Simulation summary

r2SCAN-D4//ωB97X-D3(BJ) gives the gas-phase silylation Ir(Me-amd)(CO)2 + SiH4 → Ir(SiH3)(CO)2 + HMe-amd (HMe-amd: N,N'-dimethylacetamidine, Me-amd: N,N'-dimethylacetamidinate) (remark: not checked against measurements) a relative enthalpy ΔH of the singlet TS in step 1 of 2 at 298 K (separated reactants as zero) of 32.1 kJ mol⁻¹.
ωB97M-V//PBE0-D3(BJ) gives the gas-phase reaction SnMe3(iPr) → SnHMe3 + propene (remark: not checked against measurements) a ΔrH(298 K) of 92.2 kJ mol⁻¹, a Gibbs free energy of reaction at 298 K and 1 bar of 45 kJ mol⁻¹, a Gibbs free energy of reaction at 500 K and 1 bar of 10 kJ mol⁻¹ and a Gibbs free energy of reaction at 700 K and 1 bar of -24 kJ mol⁻¹.
harmonic transition-state theory on RPBE//rev-vdW-DF2 predicts that dissociation of adsorbed Si₂H₆ into 2 adsorbed SiH₃ on the Co/Si-terminated CoSi(100) surface (remark: it probably has a faster way to split) has a log10 k_fwd (s⁻¹) at 200 °C of 5.7, a log10 k_fwd (s⁻¹) at 300 °C of 6.8, a log10 k_fwd (s⁻¹) at 400 °C of 7.6, a log₁₀(k_−1/s⁻¹), reverse step, per site with θ = 1 for each reacting adsorbate, T = 300 °C of 6.6 and a log10 of the reaction probability per incident gas molecule at 300 °C of 0.0.
DD-PBE0 + transition-state theory with r2SCAN prefactors gives O-vacancy defect in an a-Ga-Zn-O film composition of Ga:Zn = 1:2 (atomic) (156-atom supercell, sample 4) (remark: a learned potential made the glass; not checked against measurements; the highest saddle's energy is only estimated) a log10 D (cm²/s) at 100 °C, q = +2 of -26.4, a log10 D (cm²/s) at 200 °C, q = +2 of -20.8, a log10 D (cm²/s) at 300 °C, q = +2 of -17.1 and a log10 D (cm²/s) at 400 °C, q = +2 of -14.6.
ωB97M(2)//PBE0-D3(BJ) gives the gas-phase reaction GaMe2(OiPr) → GaMe2(OH) + propene (remark: not checked against measurements) a ΔH‡ (298 K), one step of 260.2 kJ mol⁻¹.
optB88-vdW//rev-vdW-DF2 predicts that AlH(CH₃)₂(ads) on CoAl(110) with Al/Co termination (remark: the same calculation in rev-vdW-DF2 missed its lab check on binding energies; some starts fell apart, so it may be short-lived) has a harmonic Gibbs free energy of adsorption at 10 Pa and 200 °C of -1.22 eV, a harmonic Gibbs free energy of adsorption at 10 Pa and 300 °C of -0.97 eV and a harmonic Gibbs free energy of adsorption at 10 Pa and 400 °C of -0.72 eV.
BEEF-vdW on rev-vdW-DF2 geometries gives an ordered monolayer of the carboxylic acid C7H6O2 (R-COOH → RCOO* + ½ H2, R = phenyl) on pristine (111) facet of Cu (areal density 4.55 nm⁻², 2-molecule supercell) (remark: this kind of calculation missed its lab check; such changes were mostly too negative) a change in work function after coating (Δφ) of -1.20 eV.
PBEsol gives monoclinic P21/c ZrO₂ doped with 6.25% Si on the cation sites (-2% biaxial strain relative to the polar phase's (111) plane, lowest-energy orientation for this phase, one Zr₃₀Si₂O₆₄ SQS cell) (remark: not checked against measurements; the monoclinic phase is strongly distorted) a pseudocubic short-axis length of 5.036 Å, an intermediate axis length of the pseudocubic unit cell of 5.162 Å and a longest edge of the pseudocubic cell of 5.349 Å.
rev-vdW-DF2 gives the reaction CH2NH* → CHNH* + H* on W(110) (remark: not checked against measurements) an energy change of the surface reaction, each species adsorbed on its own of -0.67 eV.
r2SCAN+rVV10//rev-vdW-DF2 gives the reaction HCOOH* → HCO* + OH* on Ru(0001) precovered with 1.9 (Cp) per nm² (in-plane cell area 1.59 nm²) (remark: the same calculation in rev-vdW-DF2 missed its lab check on clean surfaces' barriers; a reactant or product has no intact minimum; the top lies below the separated reactants or products) a barrier height from the adsorbed reactant to the transition state of -0.05 eV.
harmonic transition-state theory on optB88-vdW//rev-vdW-DF2 predicts that the reaction Co(acac)* → Co* + acac* on Co(0001) (acac: acetylacetonate) (remark: the same calculation in rev-vdW-DF2 missed its lab check on barriers; the saddle has no imaginary mode on a rigid slab) has a log10 k_fwd (s⁻¹) at 200 °C of 6.4, a log10 k_fwd (s⁻¹) at 300 °C of 7.4, a log10 k_fwd (s⁻¹) at 400 °C of 8.1 and a log₁₀(k_−1/s⁻¹), reverse step, per site with θ = 1 for each reacting adsorbate, T = 300 °C of 8.8.
optB88-vdW//rev-vdW-DF2 predicts that F adlayer on the Si-terminated TaSi₂(10-12) surface (in-plane cell area 1.53 nm²) (remark: not checked against measurements; the surface itself rearranges; lies above a mixture of thinner and denser layers in rev-vdW-DF2) has an E_f per adsorbate at 7.9 nm⁻² (average, referenced to F₂(g)) of -3.96 eV.
ωB97M-V//ωB97X-D3(BJ) gives gaseous VOF (name: fluorooxovanadium) a ground-state spin multiplicity (2S + 1) of 3.
HSE06 predicts that an arsenic-for-gallium substitution (As(Ga)) in corundum-type Ga₂O₃ (using elemental reference phases for the atomic chemical potentials) (remark: not checked against measurements) has a formation energy for E_F in the middle of the band gap of 1.80 eV, a preferred defect charge q with the electron chemical potential at mid-gap of 2 e, a ΔE_f(q = +2) with the Fermi energy at the VBM of -2.83 eV and a ΔE_f(q = 0) with the Fermi energy at the VBM of 4.17 eV.
HSE06 gives interstitial H next to interstitial H in Cu2O in Pn-3m (in its lowest form at each charge) (remark: not checked against measurements) a ΔV_rel (q = +1, E_F = E_V) of 16.7 Å^3 and a relaxation volume for q = +1, E_F at the CBM of 20.5 Å^3.
rev-vdW-DF2 gives Al(CH₃)Br on Al-terminated gamma-TiAl(110) a Bader charge on the adsorbate (net) of -0.59 e, a ΔΦ (after minus before adsorption) at one adsorbate per 1.37 nm² of 0.20 eV and a highest-frequency harmonic mode of the adsorbate of 3004 cm⁻¹.